Formula  System  Method  Remark  Shift of the onset of the O K-edge absorption (relative to the same atom without the defect) [eV]  Shift of the centroid of the O K-edge absorption (relative to the same atom without the defect) [eV]
low-density amorphous InGaZnO₄ (5.53 g/cm³)  O atom (neighbours Ga at 1.90 Å (which has 4 O), Ga at 1.95 Å (4 O), Zn at 2.09 Å (4 O), In at 2.31 Å (4 O); 2.86 Å from the defect) at an O vacancy (charge +2; the missing O was bonded to 1 In and 2 Ga; nearest metals In at 2.1 Å, Ga at 2.6 Å, Ga at 2.6 Å, In at 3.3 Å and Zn at 3.4 Å)  r²SCAN with a full core hole  such values missed their lab check; a learned potential made the glass  -0.18  0.08